According to r2SCAN+rVV10, the band of the Ge-P stretch of PH2 bonded to Ge (one mode per cell) at the reacting site after the step PH3(g) → PH2* + H* (at the two atoms of one dimer (bare Ge and bare Ge)) on pristine Si(001)(2×1) (2.4 nm² surface cell) (remark: the product may have lower forms) has an average length of the stretching bonds of 2.335 angstrom and a Cartesian interatomic force constant along the bond of 8.5 eV/Å². At the DFT-PBEsol level, the band of the O-H stretch of hydrogen-bonded OH bonded to Si (one mode per cell) at the reacting site before the step Hf-O-H* + SiH3(NiPr2) → Hf-O-SiH3* + HNiPr2 (earlier: HfCl4 binds at O-H and loses Cl as HCl, then H2O replaces the grafted group's Cl with OH, releasing HCl (three times)) on OH-terminated α-cristobalite SiO$_{2}$(101) with 4.9 single Si-OH groups per nm² (1.6 nm² surface cell) shows an average length of the stretching bonds of 1.002 angstrom. At the rev-vdW-DF2 level, the band of the antisymmetric Ru-S stretch of S bonded to C and three Ru (one mode per cell) at the reacting site after the step EtSH → SEt* + H* (EtSH dissociates at a bond to H) on adsorbate-free Ru(0001) (1.0 nm² surface cell) (remark: the product may have lower forms) shows an average length of the stretching bonds of 2.306 angstrom. At the rev-vdW-DF2 level, the band of the Hf-O stretch of OH bonded to two Hf (mixed with the skeletal bend at Hf bonded to three Cl and three O; one mode per cell) at the reacting site after the step O-H* + HfCl4 → O-HfCl3* + HCl on hydroxylated m-HfO$_{2}$(-111) surface (OH coverage: 2.3 nm⁻² terminal, 2.3 nm⁻² bridging) (1.3 nm² surface cell) (remark: the product may have lower forms) shows an average length of the stretching bonds of 2.159 angstrom. According to DFT-PBEsol, the band of the N-H stretch of hydrogen-bonded NH2 bonded to Hf and Si (one mode per cell) at the reacting site after the step N-H* + Hf(OMe)4 → N-Hf(OMe)3* + MeOH on β-Si3N4(0001) with 6.0 NH2 and 6.0 NH per nm² (1.5 nm² cell) (remark: the product may have lower forms) has an average length of the stretching bonds of 1.041 angstrom. According to r2SCAN+rVV10, the band of the O-C stretch of CH3 bonded to O (mixed with the bend of OH bonded to two Al and Hf; one mode per cell) at the reacting site after the step O-H* + Hf(MeCp)2Me(OMe) → O-Hf(MeCp)2(OMe)* + CH4 on hydroxylated alpha-Al$_{2}$O$_{3}$ (0001) carrying 15.3 × 10¹⁴ bridging OH/cm² (1.4 nm² surface cell) (remark: the product may have lower forms) has an average length of the stretching bonds of 1.395 angstrom, a Cartesian interatomic force constant along the bond of 22.6 eV/Å² and a portion of the band attributable to the stated motion of 52 %. According to rev-vdW-DF2, the band of the Ge-H stretch of GeH bonded to two Ge and Si (one mode per cell) on H-terminated Si$_{0.5}$Ge$_{0.5}$(100)-(2×1) (one H per dimer atom) (1.2 nm² surface cell) (remark: one random arrangement of the alloy) has an average length of the stretching bonds of 1.556 angstrom. At the rev-vdW-DF2 level, the band of the antisymmetric Ge-H stretch of GeH3 bonded to Ge (2 modes per cell) at the reacting site before the step GeH3* → GeH* + H2(g) (at the two atoms of one dimer (Ge-GeH3 and Ge-H)) on otherwise H-covered Ge(001)-2×1 (2.6 nm² cell) shows an average length of the stretching bonds of 1.542 angstrom. At the DFT-PBEsol level, the band of the O-H stretch of OH bonded to two Zn (the higher in wavenumber of 2 such; one mode per cell) on amorphous InGaZnO$_{4}$ with a surface OH density of 6.9 nm⁻² (1.2 nm² surface cell) (remark: one small patch, and a learned potential made the glass) shows an average length of the stretching bonds of 0.971 angstrom. At the r2SCAN+rVV10 level, the band of the N-H stretch of hydrogen-bonded NH bonded to three Al (one mode per cell) at the reacting site after the step N-H* + MoO2Cl2 → N-MoO2Cl* + HCl on AlN(10-10), with one NH2 on each top Al and one H on each top N (0.9 nm² cell) (remark: the product may have lower forms) shows an average length of the stretching bonds of 1.034 angstrom, a Cartesian interatomic force constant along the bond of 34.0 eV/Å² and a H-bond length d(H···O) of 1.82 angstrom.